Calculated properties

r2SCAN+rVV10//rev-vdW-DF2 predicts that cyclo[CCCHCHCH] adsorbed on Ni/Si-terminated NiSi(111) precovered with 13.0 Si per nm² (A = 1.16 nm²) (remark: the same calculation in rev-vdW-DF2 missed its lab check on clean surfaces; an adsorbed state may be short-lived) has a change in adsorption energy from the clean surface (positive if weaker) of 0.31 eV.
r2SCAN with HSE06 band edges + a polaron self-interaction correction predicts that H on O's site in Pb2ZrTiO6 (R3m) (on the 9b site with 1 Ti + 1 Zr neighbours at a mean 2.05 Å) (remark: a charge may not be stable; such peaks were too low in GaN; this method missed its lab check on levels) has an emission peak if radiative (hole capture at charge 0) of 2.36 eV.